Calculated properties

We ran transition-state theory on optB88-vdW//r2SCAN+rVV10 on the reaction HfCl4 → HfCl3* + Cl* on OH-terminated monoclinic HfO2(-111) (2.3 terminal and 2.3 bridging OH nm⁻²) (at a gas pressure of 10 Pa, in a 1.31 nm² simulation cell) (remark: r2SCAN+rVV10 missed its lab check on sticking probabilities; a higher saddle may lie on the way; other bonds change too) and found that its log10 of the rate constant of the reaction from the adsorbed state in s⁻¹ (250 °C) is 9.1.

We ran transition-state theory on ωB97M-V//r2SCAN+rVV10 on the reaction Mo(CO)6 → Mo(CO)5* + CO at a full inhibitor layer of HCOOH (bound by HCOOH + OH* → CHO2* + H2O; 4.1 per nm²) on amorphous SiO2 with 4.1 OH per 100 Å² of surface (at a gas pressure of 10 Pa, in a 1.45 nm² simulation cell) (remark: not checked against measurements; an unconfirmed saddle; one patch of a glass that a learned potential made; the slab has a lower form; with estimated vibrations) and found that its log10 of the rate constant of the reaction from the adsorbed state in s⁻¹ (250 °C) is 0.2.

We ran transition-state theory on ωB97M-V//r2SCAN+rVV10 on the reaction N-H* + AlMe2(OiPr) → N-AlMe(OiPr)* + CH4 (AlMe2(OiPr) = isopropoxodimethylaluminium) on amorphous Si3N4 with 4.3 NH2 and 4.3 NH per nm² (1.16 nm² cell, gas at 10 Pa) (remark: r2SCAN+rVV10 missed its lab check on sticking probabilities; its edge-sharing tetrahedra may be unusually reactive; one patch of a glass that a learned potential made; the slab has a lower form; with estimated vibrations) and found that its log10 of the rate constant of the reaction from the adsorbed state in s⁻¹ (250 °C) is -1.0.

When the reaction Si(nPr)Cl3 → Si(nPr)Cl2* + Cl* (Si(nPr)Cl3 = trichloro(propyl)silane) on amorphous Al2O3 with 7.2 OH per 100 Å² of surface (at a gas pressure of 10 Pa, in a 1.11 nm² simulation cell) is calculated with transition-state theory on optB88-vdW//r2SCAN+rVV10 (remark: r2SCAN+rVV10 missed its lab check on sticking probabilities; includes a surface proton's move; one patch of a glass that a learned potential made; the slab has a lower form; with estimated vibrations), the log10 of the rate constant of the reaction from the adsorbed state in s⁻¹ (250 °C) is 5.0.